Calculations on CuAu-ordered InGaSb₂ [P4̄m2] (+0.8% [100] uniaxial strain) with DFT (PBEsol) yield a c-axis length of 6.311 Å, a density ρ of 5.613 g/cm^3, an average nearest-neighbor distance ⟨d_NN⟩ of 2.709 Å, a minimum first-shell coordination distance d_min of Ga of 2.676 Å, a maximum first-shell Ga–neighbour separation r_max of 2.682 Å and an average lateral strain of -0.226 %.
With rev-vdW-DF2, we obtain for NiBN₂ [P6̄m2] (remark: doubtful) a c-axis length of 6.459 Å.
With PBE+D3(BJ), we obtain for LiOH [P4/nmm] (-1.6% [110] uniaxial strain) (remark: doubtful) a c-axis length of 4.099 Å. Experiment gives unstrained LiOH (red PbO type, P4/nmm) a = 3.546, c = 4.334 Å.
Calculations on In₃Au₅Se₄ [C2/m] with DFT (PBE) (remark: doubtful) yield a c-axis length of 6.592 Å.
With DFT (PBE), we obtain for Ba₃Ti₂SnO₉ [P4/mmm] (biaxial ε_∥ = +2.4%, (100) plane) a c-axis length of 12.49 Å, a density ρ of 6.101 g/cm^3, an average nearest-neighbor distance ⟨d_NN⟩ of 2.196 Å, a minimum first-shell coordination distance d_min of Ba of 2.851 Å, a maximum first-shell Ba–neighbour separation r_max of 3.023 Å and a strain perpendicular to the (100) plane of -1.528 %.
With DFT (PBEsol), we obtain for LaGaTe2H2 [Pmm2] (remark: doubtful) a c-axis length of 7.812 Å.
Calculations on Na2HfMoO6 [R3] (+1.5% uniaxial strain along [1-100]) with DFT (PBEsol) yield a c-axis length of 13.51 Å, a density ρ of 5.791 g/cm^3, an average nearest-neighbor distance ⟨d_NN⟩ of 2.028 Å, a minimum first-shell coordination distance d_min of Na of 2.411 Å, a maximum first-shell Na–neighbour separation r_max of 2.498 Å and an average lateral strain of -0.603 %.
With DFT (PBEsol), we obtain for Hf₅Nb₃C₈ [P4/mmm] (biaxial ε_∥ = +0.75%, (100) plane) a c-axis length of 18.32 Å, a density ρ of 11.09 g/cm^3, an average nearest-neighbor distance ⟨d_NN⟩ of 2.254 Å, a minimum first-shell coordination distance d_min of Nb of 2.222 Å, a maximum first-shell Nb–neighbour separation r_max of 2.277 Å and a strain perpendicular to the (100) plane of -0.404 %.
With DFT (PBE), we obtain for Fe₅Ni [R3̄m] (biaxial ε_∥ = -0.8%, (112̄0) plane) a c-axis length of 18.83 Å, a density ρ of 6.815 g/cm^3, an average nearest-neighbor distance ⟨d_NN⟩ of 2.360 Å, a minimum first-shell coordination distance d_min of Ni of 2.370 Å, a maximum first-shell Ni–neighbour separation r_max of 2.385 Å and a strain perpendicular to the (112̄0) plane of 1.196 %.
Calculations on CaCdZn₁₀ [P6/mmm] (+2.4% [112̄0] uniaxial strain) with DFT (r2SCAN) yield a c-axis length of 8.427 Å, a density ρ of 6.651 g/cm^3, an average nearest-neighbor distance ⟨d_NN⟩ of 2.646 Å, a minimum first-shell coordination distance d_min of Ca of 3.015 Å, a maximum first-shell Ca–neighbour separation r_max of 3.442 Å and an average lateral strain of -1.133 %.
Calculations on Ca₃LaGe₈ [P4̄m2] (biaxial ε_∥ = -0.5%, (100) plane) with DFT (r2SCAN) yield a c-axis length of 13.78 Å, a density ρ of 4.933 g/cm^3, an average nearest-neighbor distance ⟨d_NN⟩ of 2.664 Å, a minimum first-shell coordination distance d_min of Ca of 3.149 Å, a maximum first-shell Ca–neighbour separation r_max of 3.429 Å and a strain perpendicular to the (100) plane of 0.457 %.
With DFT (PBE), we obtain for InGaPAs [R3m] (-1.5% uniaxial strain along [11-20]) a c-axis length of 20.33 Å, a density ρ of 4.843 g/cm^3, an average nearest-neighbor distance ⟨d_NN⟩ of 2.454 Å, a minimum first-shell coordination distance d_min of In of 2.545 Å, a maximum first-shell In–neighbour separation r_max of 2.670 Å and an average lateral strain of 0.359 %.
Calculations on Ti6AlSiC4 [P-6m2] (-1% uniaxial strain along [11-20]) with DFT (PBE) yield a c-axis length of 18.21 Å, a density ρ of 4.375 g/cm^3, an average nearest-neighbor distance ⟨d_NN⟩ of 2.215 Å, a minimum first-shell coordination distance d_min of C of 2.071 Å, a maximum first-shell C–neighbour separation r_max of 2.206 Å and an average lateral strain of 0.199 %. Experimentally, unstrained Ti3Si0.5Al0.5C2 (alloy, P63/mmc) has a density of 4.35 g/cm³ (polycrystal, 298 K).
Calculations on BaCuGaP2 [I-4m2] (-0.5% uniaxial strain along [100]) with DFT (PBEsol) yield a c-axis length of 13.02 Å, a density ρ of 5.622 g/cm^3, an average nearest-neighbor distance ⟨d_NN⟩ of 2.594 Å, a minimum first-shell coordination distance d_min of Ga of 2.421 Å and a maximum first-shell Ga–neighbour separation r_max of 2.427 Å.
With DFT (PBEsol), we obtain for TaNbC₂ [P6̄] (biaxial ε_∥ = -2%, (101̄0) plane) a c-axis length of 5.886 Å, a density ρ of 10.46 g/cm^3, an average nearest-neighbor distance ⟨d_NN⟩ of 2.139 Å, a minimum first-shell coordination distance d_min of Nb of 2.170 Å, a maximum first-shell Nb–neighbour separation r_max of 2.196 Å and a strain perpendicular to the (101̄0) plane of 3.210 %.
With DFT (PBE), we obtain for Cu₂H₂OS [Pm] (-2.4% [010] uniaxial strain) (remark: doubtful) a c-axis length of 4.504 Å.
With DFT (r2SCAN), we obtain for Pt6Ge2Si [P-6] (-2.4% biaxial strain in the (11-20) plane) a c-axis length of 3.497 Å, a density ρ of 16.34 g/cm^3, an average nearest-neighbor distance ⟨d_NN⟩ of 2.444 Å, a minimum first-shell coordination distance d_min of Pt of 2.371 Å, a maximum first-shell Pt–neighbour separation r_max of 3.006 Å and a strain perpendicular to the (112̄0) plane of 4.774 %.
Calculations on Sr₂ZrSnO₆ [I4/m] (biaxial ε_∥ = +2%, (110) plane) with DFT (PBEsol) yield a c-axis length of 8.408 Å, a density ρ of 5.780 g/cm^3, an average nearest-neighbor distance ⟨d_NN⟩ of 2.183 Å, a minimum first-shell coordination distance d_min of Sr of 2.636 Å, a maximum first-shell Sr–neighbour separation r_max of 2.869 Å and a strain perpendicular to the (110) plane of -1.161 %.
Calculations on Ge₇Si₅ [P3m1] (biaxial ε_∥ = +3%, (101̄0) plane) with DFT (r2SCAN) yield a c-axis length of 20.02 Å, a density ρ of 3.976 g/cm^3, an average nearest-neighbor distance ⟨d_NN⟩ of 2.420 Å, a minimum first-shell coordination distance d_min of Si of 2.393 Å, a maximum first-shell Si–neighbour separation r_max of 2.479 Å and a strain perpendicular to the (101̄0) plane of -1.241 %.
Calculations on Ru2Co3Cu5 [P-6m2] (-1% biaxial strain in the (10-10) plane) with DFT (PBE) yield a c-axis length of 20.50 Å, a density ρ of 9.624 g/cm^3, an average nearest-neighbor distance ⟨d_NN⟩ of 2.531 Å, a minimum first-shell coordination distance d_min of Cu of 2.536 Å, a maximum first-shell Cu–neighbour separation r_max of 2.615 Å and a strain perpendicular to the (101̄0) plane of 0.843 %.
With DFT (PBE), we obtain for HfMoN₂ [P3̄m1] (biaxial ε_∥ = +1.6%, (101̄0) plane) a c-axis length of 5.900 Å, a density ρ of 11.14 g/cm^3, an average nearest-neighbor distance ⟨d_NN⟩ of 2.243 Å, a minimum first-shell coordination distance d_min of Mo of 2.229 Å, a maximum first-shell Mo–neighbour separation r_max of 2.235 Å and a strain perpendicular to the (101̄0) plane of -1.047 %.
With DFT (PBE), we obtain for TiO2 [P6222] (+2% biaxial strain in the (10-10) plane) a c-axis length of 6.451 Å, a density ρ of 2.164 g/cm^3, an average nearest-neighbor distance ⟨d_NN⟩ of 1.827 Å, a minimum first-shell coordination distance d_min of O of 1.824 Å, a maximum first-shell O–neighbour separation r_max of 1.835 Å and a strain perpendicular to the (101̄0) plane of -2.607 %. Experimentally, unstrained TiO2 (rutile, P42/mnm) has a density of 4.23 g/cm³ (from specific gravity).
With DFT (PBEsol), we obtain for Ba₃RhNbO₇ [I4mm] (biaxial ε_∥ = +1.2%, (100) plane) a c-axis length of 21.57 Å, a density ρ of 6.679 g/cm^3, an average nearest-neighbor distance ⟨d_NN⟩ of 2.170 Å, a minimum first-shell coordination distance d_min of O of 1.926 Å, a maximum first-shell O–neighbour separation r_max of 2.065 Å and a strain perpendicular to the (100) plane of -0.742 %.
With DFT (PBEsol), we obtain for TaNbCN [P3m1] (biaxial ε_∥ = -2.4%, (101̄0) plane) a c-axis length of 5.717 Å, a density ρ of 9.454 g/cm^3, an average nearest-neighbor distance ⟨d_NN⟩ of 2.015 Å, a minimum first-shell coordination distance d_min of N of 2.022 Å, a maximum first-shell N–neighbour separation r_max of 2.071 Å and a strain perpendicular to the (101̄0) plane of 3.924 %.